DFT results

| Compound | Space group | Functional | Result |
|---|---|---|---|
| monoclinic KMg(CO3)(HCO3)·H2O | P21 | PBE0 | calculated electronic band gap 7.22 eV |
| cubic Na2LiSb | F-43m | HSE06 hybrid DFT | total magnetic moment per atom 0.00 μB/atom |
| hexagonal EuNiAs | P63/mmc | r²SCAN+U | E(trivalent) − E(divalent) 0.31 eV per ion; volume contraction on going from the divalent to the trivalent state 9.4 % |
| tetragonal CsAgH2 | I-42d | HSE06 hybrid DFT | cell volume per atom 19.9 Å^3/atom |